cubic Laves phase Al2Ca, Sn(Al), 1 in 16
functional: TPSS
remark: doubtful: it includes the strain energy of another functional's geometry
energy of substitution: -0.29 eV

Sb3AsSe3 in R3m, Sn substituting for As, 1 in 4
functional: DFT (LDA)
energy of substitution: -0.33 eV

ordered Sc0.75Ga0.25N in Pm, O(N) (next to 5 Sc), 1 in 16
functional: vdW-DF-cx
remark: doubtful: it includes the strain energy of another functional's geometry
energy of substitution: -2.06 eV

BaO3Ti in Pm-3m, Sn(Ti), 1 in 8
functional: DFT-PBE
remark: doubtful: it includes the strain energy of another functional's geometry
energy of substitution: 4.39 eV

ordered W0.5Mo0.5Al5 in P312, Zn(Al) (site 4 of 5), 1 in 30
functional: DFT-PBEsol
energy of substitution: 0.46 eV

graphite (C) in P63/mmc, B(C) (site 1 of 2), under +3% of biaxial strain in the (0001) plane, 1 in 48
functional: rVV10
energy of substitution: 0.30 eV

ordered Zn0.25Cd0.75O in P-43m, Mg(Zn), 1 in 4
functional: DFT-r2SCAN
energy of substitution: -2.55 eV

ordered Mg0.5Cd0.25Zn0.25Te in P3m1, Al(Cd), 1 in 4
functional: MACE-MPA-0 (machine-learned potential)
energy of substitution: 0.40 eV

Al2BCTi4 in P-3m1, O(C), 1 in 4
functional: MACE-MPA-0 (machine-learned potential)
energy of substitution: -3.33 eV

Al2NbRu4Ti in R-3m, Mo(Nb), 1 in 4
functional: PW91
remark: doubtful: it includes the strain energy of another functional's geometry
energy of substitution: 0.73 eV

HfSe6SnZr in P3m1, Sb(Se) (site 1 of 6), 1 in 24
functional: PBE+D3(BJ)
energy of substitution: 1.44 eV

CNRuV in P3m1, W(V) (next to 6 N), 1 in 8
functional: DFT-r2SCAN
remark: doubtful
energy of substitution: 1.52 eV

Se4Te5 in P1, Sb(Se) (site 2 of 4), 1 in 16
functional: DFT-r2SCAN
remark: doubtful: it includes the strain energy of another functional's geometry
energy of substitution: 0.33 eV

In2AlAs2Sb in Imm2, Sn substituting for In (next to 4 As), 1 in 10
functional: DFT-PBE
remark: doubtful: it includes the strain energy of another functional's geometry
energy of substitution: 0.53 eV

Ge5Si in P3m1, Ga(Si), 1 in 4
functional: DFT (LDA)
energy of substitution: 0.15 eV

bcc Fe in Im-3m, Zn substituting for Fe, 1 in 32
functional: DFT-r2SCAN
remark: doubtful: it includes the strain energy of another functional's geometry
energy of substitution: 0.04 eV

Co7Ge6Zr4 in Im-3m, Ti(Zr), 1 in 8
functional: DFT-PBE
energy of substitution: 0.52 eV

GaN in Cmc21, Mg(Ga), under -1.2% of biaxial strain in the (11-20) plane, 1 in 16
functional: PET-OMat-S (machine-learned potential)
energy of substitution: 0.37 eV

CNTiZr in R3m, Hf(Zr), 1 in 7
functional: rev-vdW-DF2
remark: doubtful: it includes the strain energy of another functional's geometry
energy of substitution: -0.17 eV

ordered BeSiAs1.5P0.5 in Pm, Sb(Si) (next to 2 As and 2 P), 1 in 8
functional: DFT-PBEsol
energy of substitution: 1.18 eV

fluorite-type H2Nb in Fm-3m, F(H), 1 in 16
functional: DFT-r2SCAN
energy of substitution: -1.97 eV

diamond-cubic Ge in Fd-3m, B substituting for Ge, 1 in 54
functional: PET-OMAD-S (machine-learned potential)
energy of substitution: 0.70 eV

CsBe2BO3F2 in R32, Ge substituting for B, 1 in 4
functional: MACE-MPA-0 (machine-learned potential)
energy of substitution: 4.51 eV

PdSnTh in F-43m, La(Th), 1 in 8
functional: r2SCAN+rVV10
remark: doubtful: it includes the strain energy of another functional's geometry
energy of substitution: 0.20 eV